First-principles data

scalar-relativistic r2SCAN gives an isolated pair of neutral N and Zn atoms (lowest electronic state found, relative to the separate atoms) (remark: not checked against measurements) a potential energy of interaction with the atoms 1.5 Å apart of 1.449 eV, a potential energy of interaction with the atoms 1.6 Å apart of 0.646 eV, a potential energy of interaction with the atoms 1.8 Å apart of -0.302 eV and a potential energy of interaction with the atoms 2 Å apart of -0.482 eV. scalar-relativistic r2SCAN predicts that a pair of neutral Zr and Nb atoms in vacuum (lowest potential curve found, separated-atom asymptote set to zero) (remark: not checked against measurements) has a potential energy of interaction with the atoms 0.3 Å apart of 9995.0 eV, a potential energy of interaction with the atoms 0.35 Å apart of 6728.0 eV, a potential energy of interaction with the atoms 0.4 Å apart of 4781.9 eV, a potential energy of interaction with the atoms 0.45 Å apart of 3394.5 eV, a potential energy of interaction with the atoms 0.5 Å apart of 2424.8 eV and a potential energy of interaction with the atoms 0.6 Å apart of 1341.7 eV.